Computed values

According to rev-vdW-DF2, the reaction Mo(CH2CHCH2)Cp(CO)2* + H* → MoCp(CO)2* + CH3CHCH2* on Mo(321) (remark: this method puts whole depositions too far uphill) has a ΔE$_{rxn}$ (species adsorbed separately) of -0.30 eV. According to optB88-vdW//r²SCAN+rVV10, the reaction RuO4 → RuO3* + O* at a full inhibitor layer of 1,2,4-triazole (bound by triazole → C2H2N3* + ½ H2; 5.6 per nm²) on clean (100)-oriented TiN surface (slab cell with a surface area of 1.78 nm²) (remark: not checked against measurements) has a reaction energy to the adsorbed products, relative to the separated reactants of -1.23 eV. At the optB88-vdW//r²SCAN+rVV10 level, the reaction [C5H4N]* + HfCp2Me2 → Me* + [C5H4N]Hf(C5H5)2Me* (HfCp2Me2 = bis(cyclopentadienyl)dimethylhafnium) at a full inhibitor layer of pyridine (bound by pyridine → C5H4N* + ½ H2; 4.7 per nm²) on bare W(110) (1.48 nm² cell) (remark: not checked against measurements) shows a reaction energy to the adsorbed products, relative to the separated reactants of 1.71 eV. At the rev-vdW-DF2 level, Ru(10$\bar{1}$5): cyclo[C(CH$_{2}$CH$_{3}$)(O)CCCHCH]* → cyclo[C(CH$_{2}$CH$_{3}$)(O)CCCCH]* + H* (remark: not checked against measurements) shows a ΔE$_{rxn}$ (species adsorbed separately) of 0.04 eV. According to optB88-vdW//r²SCAN+rVV10, the reaction Mo(CO)6 → Mo(CO)5* + CO on fully H-covered 4H-SiC(0001) with one adatom on each top Si site (slab cell with a surface area of 0.98 nm²) (remark: not checked against measurements; on the hexagonally stacked one of this polytype's two terraces) has a reaction energy to the adsorbed products, relative to the separated reactants of 0.58 eV, an energy of the separated products relative to the separated reactants of 0.79 eV and a product desorption energy of 0.21 eV. At the optB88-vdW//r²SCAN+rVV10 level, the reaction [C7H17NO2Si]H* + MoCl5 → [C7H17NO2Si]MoCl4* + HCl at a full inhibitor layer of (3-aminopropyl)triethoxysilane (bound by APTES + H* → SiC7H18NO2* + C2H6O; 1.4 per nm²), less one molecule per cell, on amorphous SiO2 with 4.1 OH per nm² (1.45 nm² cell) (remark: not checked against measurements; one patch of a glass that a learned potential made; the separated products may be too high; the slab has a lower form) shows an energy of the separated products relative to the separated reactants of -0.16 eV. At the rev-vdW-DF2 on r²SCAN+rVV10 geometries level, the reaction P=O + H2O → P(OH)-OH of one molecule with one P=O bond in B/P co-doped amorphous silica (3 B and 2 P per 14 Si, Si$_{28}$B$_{6}$P$_{4}$O$_{75}$ supercell) (at one 1.46 Å bond picked for a low product, with the attacked P bonded to 4 O, and the double bond's O to 1 P) (remark: the same calculation in r2SCAN+rVV10 missed its lab check on reaction energies; the glass is a bond-switching model; other bonds change too) shows a reaction energy ΔE referenced to the isolated molecule and the bare glass, negative if favorable of -0.84 eV.